Computed values

Formula & Symmetry & Method & Result \\
\hline
TiGaPt$_{10}$P$_2$ & I4/mmm & DFT-r2SCAN & average DOS within approximately ±0.4 eV of the Fermi level 0.410 states/eV per atom \\
silver tetrachloroaurate (AgAuCl$_4$) & C2/m & evGW0@r²SCAN & calculated smallest direct gap 3.361 eV \\
VBr$_2$Cl & Ama2 & DFT-HSE06 & net magnetization 0.50 μB per atom \\
Pt$_5$Co$_2$Sn & I4/mmm & DFT-r2SCAN & ρ 16.89 g/cm^3; average nearest-neighbor distance 2.660 Å; lattice constant a 3.925 Å; unit-cell parameter c 15.47 Å; ⟨d$_{NN}$⟩ (Pt site, 12-fold coordination) 2.780 Å \\